rorisite (calcium fluorochloride), anion: Cl, start: crystal by r2SCAN => hydrolysis energy (forming HCl) 0.52 eV per H₂O